DFT results

Crystal, Space group, Case, Theory, Remark, Result
rubidium silver telluride (RbAg3Te2), "C2/m, monoclinic", "(1 1 0) facet, 8.7 Å film", PBEsol, -, EA 3.01 eV
naquite (iron monosilicide), -, "titanium substitutional on iron, 6.25% Ti", r2SCAN+rVV10, -, net μ_spin per cell 10.04 Bohr magnetons; largest atomic spin magnetic moment 1.637 Bohr magnetons
niobium titanium carbide (Nb2Ti3C5), "C2/m, monoclinic", -, r2SCAN, -, electronic DOS in a window of about ±0.4 eV centered on the Fermi energy 0.273 states/eV per atom
ZrPtIn5 intermetallic, "P4/mmm, tetragonal", "neutral carbon interstitial, 28-atom cell, from the pure elements", LDA, doubtful: it includes the strain energy of another functional's geometry, formation enthalpy 2.64 eV
Zn3Ta2O8, C2/c, -, TM, doubtful: it includes the strain energy of another functional's geometry, E_f -2.21 eV/atom
Ba3Pt7Cu2, R-3m, "neutral Pt vacancy (7-fold site), 36-atom cell, from the pure elements", PBEsol, -, formation enthalpy 1.78 eV
trigonal silver fulminate (AgNCO), -, "lithium substitutional on silver, 1 in 6", r2SCAN, -, unit-cell edge length c 5.540 Å; ⟨d⟩ from the doped site to its 2 NNs 2.038 Å; volumetric strain based on volume per atom -2.555 %
Ca3Mg2In2 intermetallic, "Immm, orthorhombic", -, PBEsol, -, electronic DOS in a window of about ±0.2 eV centered on the Fermi energy 0.504 states/eV per atom; Voigt–Reuss–Hill shear modulus 22.20 GPa; Hill-averaged Young's modulus 54.51 GPa; Poisson's ratio from the Hill-averaged bulk and shear moduli 0.228; polycrystalline P-wave velocity 4.324 km/s; polycrystalline transverse sound velocity 2.568 km/s